DFT results

GdVO4 in I41/amd, Ca substitutional on Gd, 1 in 6
functional: DFT (r2SCAN)
net spin moment of the cell: 34 μB
largest spin moment on one atom: 6.933 μB

Ga2Al3N5 in Imm2
functional: DFT-PBEsol
formation energy: -1.15 eV per atom

Ti3VGe4Si4 in C2
functional: SOGGA11
density of states within about 0.4 eV of the Fermi level: 0.361 states/eV per atom

TiV2 in Fd-3m
functional: OFR2
density of states within about 0.4 eV of the Fermi level: 2.255 states/eV per atom